First-principles data

BiF5 (I4/m)
functional: PET-OMat-S+D3(BJ) (machine-learned potential)
bulk modulus: 23 GPa

LiMoN2 (R3m), +2% biaxial strain in the (10-10) plane
functional: PBE
density of states within about 0.2 eV of the Fermi level: 0.645 states/eV per atom
mean Fermi velocity: 2.862 10⁵ m/s
energy relative to the unstrained cell: 7.032 meV/atom
mean in-plane stress, positive in tension: 5.840 GPa

SnS, sheet, +3% biaxial strain in its plane
functional: LDA
electron affinity: 3.57 eV

KAgO₂ (Cmcm, orthorhombic)
functional: PBEsol
density: 3.963 g/cm³
mean distance to the nearest neighbour: 2.155 Å
lattice constant a: 4.245 Å
lattice constant b: 11.99 Å
lattice constant c: 5.893 Å
mean distance from the Ag site to its 4 nearest neighbours: 1.992 Å

1T-HfTe2 (P-3m1)
functional: optB88-vdW
volume: 31.3 Å³ per atom

MnFeIn₄O₈ (F4̄3m, cubic), under biaxial strain of +2% in the (001) plane, other dimensions fixed
functional: PW91
remark: not the ground state; doubtful
density of states within about 0.4 eV of the Fermi level: 0.228 states/eV per atom
spin polarisation near the Fermi level: -89.89 %

B1 LiCl, ε_[111] = +2%, uniaxial
functional: r²SCAN
remark: doubtful
lowest optical phonon at the zone centre (negative if imaginary): 138.3 cm⁻¹

TaNiSi (F4̄3m, cubic)
functional: PBEsol
lowest optical phonon at the zone centre (negative if imaginary): 239.2 cm⁻¹

hcp Al (P6₃/mmc, hexagonal), pressure: 4.5 GPa
functional: LDA (VWN)
density of states within about 0.2 eV of the Fermi level: 0.407 states/eV per atom
mean Fermi velocity: 14.54 10⁵ m/s

NaBiZr2O6 (P4mm)
functional: revTPSS
remark: doubtful: it includes the strain energy of another functional's geometry
energy of formation: -2.57 eV per atom

zircon-type ThGeO₄, ε_[100] = -1%, uniaxial
functional: HSE06
theoretical smallest direct gap: 5.965 eV

ordered MoSe₁.₅Te₀.₅ (P3m1, trigonal), -0.5% (0001) biaxial strain
functional: PBE+D3(BJ)
lattice constant a: 3.315 Å
lattice constant c: 12.99 Å
density: 7.475 g/cm³
mean distance to the nearest neighbour: 2.559 Å
shortest distance from Se to its first shell of neighbours: 2.524 Å
longest distance from Se to its first shell of neighbours: 2.537 Å

NbTiS₄ (P6̄m2, hexagonal), applied [112̄0]–[11̄00] shear of +1.12%
functional: PBE+D3(BJ)
density of states within about 0.2 eV of the Fermi level: 0.532 states/eV per atom
energy relative to the unstrained cell: 0.430 meV/atom
shear stress: 0.655 GPa

Ru3HgC (Pm-3m), -3% uniaxial strain along [110], other dimensions held
functional: r²SCAN
remark: doubtful
net moment: 0.42 μB per atom

Ge₂NCl (Pmn2₁, orthorhombic)
functional: PBE
theoretical smallest direct gap: 0.978 eV

gamma-CuTi-type TiAg
functional: r²SCAN
density of states within about 0.2 eV of the Fermi level: 0.435 states/eV per atom